According to r²SCAN, the aluminum vacancy on the (100)-oriented surface of C2/m-structured CuAl terminated by both Al and Cu atoms (ideally truncated crystal, lowest-energy surface termination, cell angle beta of 125 degrees) (remark: not checked against measurements; its lowest form is Al vacancy plus Cu vacancy plus Cu adatom; this ideal face wouldn't be stable in equilibrium) has an attempt frequency ν_0 (Vineyard) across [0-10] of 200 THz and a magnitude of the imaginary frequency at the saddle point, across [0-10] of 3.2 THz.

At the PBEsol on HSE06 geometries level, C on N's site next to a vacancy of N in wurtzite AlN in P63mc (charge -1, spin 1/2, about Cs symmetry, nucleus: Al with 4 N at 1.87 to 1.89 Å, 5.95 Å from the atom with the most spin) (remark: the isotropic part lacks core polarization) shows an a_iso(²⁷Al) of 21.9 MHz and an axial part b of the aluminum-27 hyperfine interaction (A∥ = A_iso + 2b) of 1.74 MHz.